Simulation summary

r2SCAN+D3(BJ) run on Ga2ZnSiO6 (P-3m1, No. 164), lattice fixed to that of ZnGa2GeO6 finished: average nearest-neighbor distance ⟨dNN⟩ = 1.867 Å, average Si-site bond length (6 nearest neighbors) = 1.917 Å
DFT-r2SCAN run on Ba2LaSbO6 (Fm-3m), on the lattice of Ba2YSbO6 finished: average nearest-neighbor distance ⟨dNN⟩ = 2.186 Å, average La-site bond length (6 nearest neighbors) = 2.271 Å
DFT-r2SCAN run on LaTi2PdAu intermetallic (I4mm, No. 107), lattice fixed to that of LaTi2PdRh finished: average nearest-neighbor distance ⟨dNN⟩ = 2.697 Å, average Au-site bond length (5 nearest neighbors) = 2.615 Å
DFT-r2SCAN run on MoPd3 intermetallic (P63/mmc, No. 194) finished: average nearest-neighbor distance ⟨dNN⟩ = 2.696 Å, a = 5.476 Å, lattice parameter c = 4.580 Å, average Pd-site bond length (12 nearest neighbors) = 2.764 Å